Calculated properties

With r²SCAN, we obtain for Co₃Fe₂ (space group C2/m) a mean Bader basin volume (Fe) of 11.0 Å³ and a mean Bader basin volume (Co) of 11.5 Å³. Calculations on TeSe (space group P212121) with r2SCAN+rVV10 yield a mean Bader basin volume (Te) of 36.1 Å³ and a mean Bader basin volume (Se) of 33.6 Å³. Calculations on Bi₂PtTi₄ (space group I4/mcm) with r²SCAN yield a mean Bader basin volume (Ti) of 12.6 Å³, a mean Bader basin volume (Pt) of 24.1 Å³ and a mean Bader basin volume (Bi) of 34.9 Å³. Calculations on Y3Ru2Ir (space group P4/mmm) with r²SCAN yield a mean Bader basin volume (Y) of 14.0 Å³, a mean Bader basin volume (Ru) of 24.6 Å³ and a mean Bader basin volume (Ir) of 26.3 Å³.